DFT results

[DFT (r2SCAN)] intermetallic Pd4CuSn(010) surface in No. 12, 8.6 Å thick layer: surface energy σ = 1.5 J m-2
[MACE-MPA-0 (machine-learned potential)] LaYPS in R3m, (11-20) surface, 8.1 Å film: surface energy σ = 1.1 J m-2
[hybrid DFT (HSE06)] BaCa in P4/nmm, (110) surface, 9.9 Å film (remark: doubtful: it includes the strain energy of another functional's geometry): surface energy σ = 0.4 J m-2
[r²SCAN+SOC] ScPt2In in Fm-3m, (110) surface, 4.6 Å film (remark: doubtful: it includes the strain energy of another functional's geometry): surface energy σ = 1.2 J m-2
[SevenNet-l3i5 (machine-learned potential)] intermetallic Ca2MgPd2(100) surface in No. 71, 6.5 Å thick layer: surface energy σ = 0.7 J m-2
[DFT (r2SCAN)] scandium zirconium phosphide (ScZrP2) in No. 123, (110) surface, 10.5 Å thick layer: surface energy σ = 0.8 J m-2
[DFT (PBEsol)] rubidium mercury oxide (Rb4Hg2O) in No. 12, (010) surface, 8.5 Å thick layer (remark: doubtful: the cells may differ in a second way, such as a distortion that only some of them made, so their differences needn't come from the stated change): surface energy σ = 0.2 J m-2
[hybrid DFT (HSE06)] BaAu2GeTe4(010) surface in No. 23, 7.9 Å thick layer: surface energy σ = 0.1 J m-2
[DFT (PBEsol)] intermetallic MnCo4Al5(101) surface in No. 123, 11.1 Å thick layer: surface energy σ = 3.0 J m-2
[optPBE-vdW] ZrAuGa in P63mc, (11-20) surface, 4.4 Å film (remark: doubtful: it includes the strain energy of another functional's geometry): surface energy σ = 1.4 J m-2
[DFT (LDA)] CsO3 in P21/c, (010) surface, 9.0 Å film (remark: doubtful: it includes the strain energy of another functional's geometry): surface energy σ = 0.2 J m-2
[r²SCAN+SOC] scandium platinum zinc silicide (Sc3PtZn3Si2) in No. 189, (10-10) surface, 11.3 Å thick layer (remark: doubtful: it includes the strain energy of another functional's geometry): surface energy σ = 1.6 J m-2
[DFT (r2SCAN)] Al2CO in I-42d, (110) surface, 9.4 Å film: surface energy σ = 2.1 J m-2
[HSE12s] PbMn2Cl6 in P-31m, (11-20) surface, 9.7 Å film (remark: doubtful: it includes the strain energy of another functional's geometry): surface energy σ = 0.2 J m-2
[PET-OMAD-S (machine-learned potential)] Rh2Si in Pnma, (100) surface, 5.4 Å film: surface energy σ = 2.5 J m-2
[PET-OMat-S (machine-learned potential)] barium gold arsenide (BaAu4As2) in No. 12, (100) surface, 12.0 Å thick layer: surface energy σ = 0.5 J m-2